Si at the Σ3 (111)[1-10] symmetric tilt grain boundary of bcc Ta (site of lowest segregation energy, one solute atom per 0.76 nm²) was studied in r²SCAN, where its nearest Ta neighbour distance from the Si solute equals 2.54 Å, its QTAIM charge of the Si solute equals -1.29 e and its Voronoi volume of the Si solute equals 15.6 Å³.